{"compound": "amorphous InGaZnO4 quenched at 270 K/ps", "system": "O atom (bonded to 2 In and 1 Ga; 3.69 Å from the defect) at interstitial H (charge -1; as a hydroxyl; nearest metals Zn at 2.4 Å, Ga at 2.4 Å, Ga at 2.8 Å, Ga at 3.4 Å and Ga at 3.6 Å)", "method": "LAK on r²SCAN geometries", "remark": "such values missed their lab check; a learned potential made the glass; metals trap two of the electrons, and in HSE06 such forms are almost never as stable as charge +1; includes a lasting rearrangement of the glass; the sign means little, as η is near 1", "quadrupole coupling C_Q of ¹⁷O [MHz]": -4.38}
{"compound": "antipolar Pbca Hf0.5Zr0.5O2 co-doped with 12.5% La and 6.25% Si on the cation sublattice and charge-compensated by 3.12% vacancies on the O sublattice", "system": "no applied stress, one SQS realization with cell contents Hf13Zr13La4Si2O62", "method": "r²SCAN", "remark": "not checked against measurements", "energy relative to the polar Pca21 phase [meV per formula unit]": 3.9}
{"compound": "transition state for the abstraction channel leading to SiH2Cl + SiCl4 in the gas-phase reaction of SiH2Cl2 with SiCl3", "system": "via the spin-doublet route", "method": "ωB97X-D3(BJ)", "magnitude of the imaginary frequency [cm-1]": 442, "Si-Si distance (additional bond between the two reactants) [Å]": 4.67, "Si-Si Mayer bond order (additional bond between the two reactants)": 0.14, "total Hirshfeld charge on the first reactant's atoms [e]": -0.01, "net spin population on the first reactant's atoms": 0.58}
{"compound": "Ca and Ti co-doped wurtzite GaN (8.33% and 8.33% of cation sites, respectively)", "system": "zero stress, single Ga40Ca4Ti4N48 SQS, homogeneous polarization switching via the nonpolar h-BN-like phase", "method": "GGA-PBEsol", "remark": "not checked against measurements", "switching barrier [meV per formula unit]": 325.6, "energy of the reversed state relative to the start, with the dopants left in place [meV per formula unit]": 7.8, "spontaneous polarization (half the charge switched along c) [μC/cm²]": 127.5}
{"compound": "ruthenium aluminide", "space_group": "Pm-3m", "system": "substitutional cobalt impurity at the ruthenium site (Co_Ru)", "method": "GGA-PBEsol", "remark": "not checked against measurements; it's magnetic in only some functionals", "formation energy relative to that of Co's most stable site (extreme Ru-rich limit, where a native defect costs no energy) [eV]": 0.26, "formation energy relative to that of Co's most stable site (extreme Al-rich limit, where a native defect costs no energy) [eV]": 0.00, "formation energy relative to that of Co's most stable site (chemical potentials midway between their two extremes) [eV]": 0.00}
{"compound": "an isolated pair of neutral Mg and Sc atoms", "system": "lowest electronic state found, classical scattering by the repulsive part of the potential, by centre-of-mass energy", "method": "scalar-relativistic ωB97M-V", "remark": "not checked against measurements", "momentum-transfer cross section (at 100 eV) [Å²]": 3.18, "momentum-transfer cross section (at 300 eV) [Å²]": 1.63, "momentum-transfer cross section (at 1000 eV) [Å²]": 0.725, "momentum-transfer cross section (at 3000 eV) [Å²]": 0.313}
{"compound": "gas-phase reaction HfCpCl3 + SiH3NHSiH3 → Hf(N(SiH3)2)Cl3 + CpH", "system": "second reactant: a molecular model of an imide bridge; surface modeled: silicon nitride", "method": "PW6B95-D3(BJ)//ωB97X-D3(BJ)", "remark": "not checked against measurements; another of the model's groups binds in the highest saddle, which may lie too low", "activation enthalpy at 298 K (from separated reactants, singlet path) [kJ/mol]": 114.0}
{"compound": "one In adatom on free-standing graphene with a H-saturated four-atom hole (one C and its three neighbours removed), one H per each of 6 edge atoms", "method": "r²SCAN+rVV10", "remark": "not checked against measurements", "barrier to pass through the sheet from where it lands [eV]": 2.38}